MACE-MPA-0 (machine-learned potential) run on V₂Pt₃ (space group I4/mmm) (remark: without LO-TO splitting) finished: highest zone-center phonon = 266 cm-1